Compound & Space group & Functional & Result \\
\hline
strontium nitride bromide (Sr2NBr) & R-3m, No. 166 & r²SCAN & density-of-states mass of conduction electrons 1.3 m₀; NC (300 K) 3.7e+19 cm^-3; spacing of the two lowest CBs 1.67 eV; hole effective mass 13 m₀; density of states effective mass of holes 28 m₀; Nv at 300 K 3.8e+21 cm^-3 \\
CsScP2SeS6 & C2, No. 5 & r2SCAN+rVV10 & density-of-states mass of conduction electrons 1.5 m₀; NC (300 K) 4.8e+19 cm^-3; spacing of the two lowest CBs 0.40 eV; hole effective mass 2.1 m₀; density of states effective mass of holes 3.0 m₀; Nv at 300 K 1.3e+20 cm^-3 \\
NaCu2NpCl8 & P-1, No. 2 & r2SCAN+rVV10 & density-of-states mass of conduction electrons 4.3 m₀; NC (300 K) 2.2e+20 cm^-3; CB1–CB2 separation within the CBM spin channel 0.83 eV; exchange splitting between the conduction band minima of the two spin channels 1.45 eV; hole effective mass 5.9 m₀; density of states effective mass of holes 3.3 m₀ \\
TlBiMn2Cl8 & P-1, No. 2 & r2SCAN+U+rVV10 & density-of-states mass of conduction electrons 4.2 m₀; NC (300 K) 2.2e+20 cm^-3; CB1–CB2 separation within the CBM spin channel 0.15 eV; hole effective mass 3.1 m₀; density of states effective mass of holes 5.1 m₀; Nv at 300 K 2.9e+20 cm^-3 \\
Pr3Si6N11 & P4bm & r²SCAN & density-of-states mass of conduction electrons 1.6 m₀; NC (300 K) 5.2e+19 cm^-3; spacing of the two lowest CBs 0.00 eV; hole effective mass 1.5 m₀; density of states effective mass of holes 1.6 m₀; Nv at 300 K 5.1e+19 cm^-3 \\
Mg3Al14O24 & Cm & r²SCAN & density-of-states mass of conduction electrons 0.40 m₀; NC (300 K) 6.4e+18 cm^-3; spacing of the two lowest CBs 2.16 eV; hole effective mass 13 m₀; density of states effective mass of holes 11 m₀; Nv at 300 K 8.7e+20 cm^-3 \\
SrPr2Se4 & I-42d, No. 122 & r2SCAN+rVV10 & density-of-states mass of conduction electrons 0.56 m₀; NC (300 K) 1.1e+19 cm^-3; spacing of the two lowest CBs 0.09 eV; hole effective mass 0.90 m₀; density of states effective mass of holes 4.5 m₀; Nv at 300 K 2.4e+20 cm^-3 \\
Na3Ga(HPO4)(PO4)(OH) & C2/m, No. 12 & r²SCAN & density-of-states mass of conduction electrons 0.50 m₀; NC (300 K) 8.8e+18 cm^-3; spacing of the two lowest CBs 2.18 eV; hole effective mass 38 m₀; density of states effective mass of holes 17 m₀; Nv at 300 K 1.7e+21 cm^-3 \\
C3H4N6O & P21/c, No. 14 & r2SCAN+rVV10 & density-of-states mass of conduction electrons 4.6 m₀; NC (300 K) 2.5e+20 cm^-3; spacing of the two lowest CBs 0.00 eV; density of states effective mass of holes 33 m₀; Nv at 300 K 4.7e+21 cm^-3; E(VB) − E(VB−1) 0.00 eV \\
trigonal cesium antimony chloride & P-3m1, No. 164 & r2SCAN+rVV10 & density-of-states mass of conduction electrons 2.6 m₀; NC (300 K) 1e+20 cm^-3; spacing of the two lowest CBs 0.00 eV; hole effective mass 0.91 m₀; density of states effective mass of holes 1.1 m₀; Nv at 300 K 2.7e+19 cm^-3 \\
BiNiTaO6 & P42nm, No. 102 & r2SCAN+U & density-of-states mass of conduction electrons 2.1 m₀; NC (300 K) 7.7e+19 cm^-3; CB1–CB2 separation within the CBM spin channel 0.00 eV; hole effective mass 7.7 m₀; density of states effective mass of holes 8.4 m₀; Nv at 300 K 6.1e+20 cm^-3 \\
pseudowollastonite-type barium germanate & C2/c, No. 15 & r²SCAN & density-of-states mass of conduction electrons 0.46 m₀; NC (300 K) 7.9e+18 cm^-3; spacing of the two lowest CBs 1.12 eV; hole effective mass 13 m₀; density of states effective mass of holes 13 m₀; Nv at 300 K 1.2e+21 cm^-3 \\
AcMgGeBr & R-3m & r2SCAN+rVV10 & density-of-states mass of conduction electrons 1.3 m₀; NC (300 K) 3.8e+19 cm^-3; spacing of the two lowest CBs 0.15 eV; hole effective mass 2.5 m₀; density of states effective mass of holes 4.5 m₀; Nv at 300 K 2.4e+20 cm^-3 \\
Fr3Na(O2)4 & I-42m, No. 121 & r²SCAN & density-of-states mass of conduction electrons 10 m₀; NC (300 K) 8.5e+20 cm^-3; CB1–CB2 separation within the CBM spin channel 0.05 eV; density of states effective mass of holes 27 m₀; Nv at 300 K 3.4e+21 cm^-3; VB1–VB2 splitting in the spin channel of the VBM 0.00 eV \\
Ba3ZnGe2O8 & P-3m1, No. 164 & r²SCAN & density-of-states mass of conduction electrons 0.38 m₀; NC (300 K) 5.9e+18 cm^-3; spacing of the two lowest CBs 1.71 eV; hole effective mass 3.5 m₀; density of states effective mass of holes 14 m₀; Nv at 300 K 1.3e+21 cm^-3 \\
In2GaI3 & Immm & r2SCAN+rVV10 & density-of-states mass of conduction electrons 0.45 m₀; NC (300 K) 7.6e+18 cm^-3; spacing of the two lowest CBs 0.84 eV; hole effective mass 0.26 m₀; density of states effective mass of holes 0.42 m₀; Nv at 300 K 6.9e+18 cm^-3 \\
triclinic iron vanadate & - & r2SCAN+U & density-of-states mass of conduction electrons 13 m₀; NC (300 K) 1.2e+21 cm^-3; CB1–CB2 separation within the CBM spin channel 0.01 eV; hole effective mass 17 m₀; density of states effective mass of holes 13 m₀; Nv at 300 K 1.2e+21 cm^-3 \\
Na2Cu2ThS4 & C2/m, No. 12 & r²SCAN & density-of-states mass of conduction electrons 1.4 m₀; NC (300 K) 4.4e+19 cm^-3; spacing of the two lowest CBs 0.83 eV; hole effective mass 1.2 m₀; density of states effective mass of holes 2.8 m₀; Nv at 300 K 1.2e+20 cm^-3 \\
Pd3V2S8 & Pbam, No. 55 & r²SCAN & density-of-states mass of conduction electrons 2.4 m₀; NC (300 K) 9.3e+19 cm^-3; spacing of the two lowest CBs 0.00 eV; hole effective mass 1.4 m₀; density of states effective mass of holes 2.7 m₀; Nv at 300 K 1.1e+20 cm^-3 \\
alumohydrocalcite (CaAl2(CO3)2(OH)4·4H2O) & - & r2SCAN+rVV10 & density-of-states mass of conduction electrons 0.66 m₀; NC (300 K) 1.3e+19 cm^-3; spacing of the two lowest CBs 0.24 eV; hole effective mass 9.3 m₀; density of states effective mass of holes 8.4 m₀; Nv at 300 K 6.1e+20 cm^-3 \\
K3Ce2InS6 & C2/m & r2SCAN+rVV10 & density-of-states mass of conduction electrons 2.4 m₀; NC (300 K) 9e+19 cm^-3; CB1–CB2 separation within the CBM spin channel 0.64 eV; density of states effective mass of holes 35 m₀; Nv at 300 K 5.1e+21 cm^-3; VB1–VB2 splitting in the spin channel of the VBM 2.08 eV \\
KSc(C2O4)2·2H2O & P6222, No. 180 & r2SCAN+rVV10 & density-of-states mass of conduction electrons 4.2 m₀; NC (300 K) 2.2e+20 cm^-3; spacing of the two lowest CBs 0.00 eV; hole effective mass 13 m₀; density of states effective mass of holes 12 m₀; Nv at 300 K 9.9e+20 cm^-3 \\
RhSbTe & P213 & r²SCAN & density-of-states mass of conduction electrons 4.0 m₀; NC (300 K) 2e+20 cm^-3; spacing of the two lowest CBs 0.00 eV; hole effective mass 0.30 m₀; density of states effective mass of holes 1.6 m₀; Nv at 300 K 5.1e+19 cm^-3 \\
Ga(SO4)F & P-1, No. 2 & r²SCAN & density-of-states mass of conduction electrons 0.59 m₀; NC (300 K) 1.1e+19 cm^-3; spacing of the two lowest CBs 2.15 eV; hole effective mass 4.8 m₀; density of states effective mass of holes 5.8 m₀; Nv at 300 K 3.5e+20 cm^-3 \\